Q: What does r2SCAN meta-GGA give for a nickel substitutional on silicon (Ni_Si) in hexagonal tantalum disilicide in P6_222, #180?
A: The defect relaxation volume (243-site supercell) is 0.1 Å³, the distance from the point-defect atom to the closest silicon atom is 2.44 Å and the Q_Bader(Ni), defect atom is -0.45 e.

Task: estimate the r2SCAN meta-GGA result for an O atom (bonded to 2 Ga and 1 Zn; 3.74 Å from the defect) at interstitial H (charge +1; as a hydroxyl; nearest metals Ga at 2.3 Å, Zn at 2.6 Å, Zn at 2.9 Å, Zn at 3.6 Å and Zn at 3.6 Å) in amorphous InGaZnO4 with a low mass density of 5.53 g cm⁻³ (remark: not checked against measurements; a learned potential made the glass; includes a lasting rearrangement of the glass; without the cell's charged background, about 0.2 eV higher per unit of positive charge; with the core hole its sign may differ).
Answer: initial-state ΔBE(O 1s) vs. the O mean in the defect-free film -0.28 eV and O 1s BE shift (initial state only, same atom, defective minus pristine) -0.02 eV